Simulation summary

With HSE06 hybrid DFT, we obtain for a Sn atom occupying a Zn lattice site in B4 ZnO (charge +1, spin 1/2, about C3v symmetry, nucleus: Zn with 4 O at 1.94 to 2.05 Å, 3.29 Å from the atom with the most spin, mean of 3 alike) (remark: probably depends on the cell's size; the isotropic part lacks core polarization) an isotropic ⁶⁷Zn hyperfine coupling a of 16.0 MHz and an axial ⁶⁷Zn hyperfine coupling b (A∥ = a + 2b) of 0.27 MHz.